{"compound": "hydroxylated (101) face of α-cristobalite SiO2 with 4.9 OH nm⁻² present as single silanols", "system": "band of the Si-O stretch of O bonded to Hf and Si (mixed with the Hf-O stretch of O bonded to Hf and Si; one mode per cell) at the reacting site after the step Hf-O-H* + HfCl4 → Hf-O-HfCl3* + HCl (earlier: HfCl4 binds at O-H and loses Cl as HCl, then H2O replaces the grafted group's Cl with OH, releasing HCl (three times)), A_cell = 1.6 nm²", "method": "PBEsol", "remark": "not checked against measurements; the product may have lower forms; rough, from few k-points", "IIR per cell (in-plane, x + y) [km/mol]": 240}
{"compound": "otherwise H-covered Si(110)", "system": "band of the Si-H stretch of SiH bonded to three Si (one mode per cell) at the reacting site after the step SiH2Cl2(g) → SiHCl2* + H* (at two bonded surface atoms (bare Ge and bare Ge)), 1.3 nm² cell", "method": "PBEsol", "remark": "not checked against measurements; the product may have lower forms", "IIR per cell (E ⊥ surface) [km/mol]": 7.4}
{"compound": "(0001)-oriented β-Si3N4 with 6.0 NH2 and 6.0 NH surface species per nm²", "system": "band of the rock of CH3 bonded to Si (the 3rd highest in wavenumber of 3 such; 2 modes per cell) at the reacting site after the step N-H* + SiMe3Cl → N-SiMe2Cl* + CH4, A_cell = 1.5 nm²", "method": "PBEsol", "remark": "not checked against measurements; the product may have lower forms", "IIR per cell (E ⊥ surface) [km/mol]": 1.8}
{"compound": "(OH + H)/Ge(100)-(2×1) with one pair on every dimer and all pairs oriented alike along the row", "system": "band of the O-H stretch of hydrogen-bonded OH bonded to Ge (one mode per cell) at the reacting site after the step O-H* + Hf(NEtMe)4 → O-Hf(NEtMe)3* + HNEtMe, A_cell = 1.3 nm²", "method": "r²SCAN+rVV10", "remark": "not checked against measurements; this method's intensities are noisy on Si and Ge, and weak ones by twofold or more; the product may have lower forms", "IIR per cell (E ⊥ surface) [km/mol]": 320}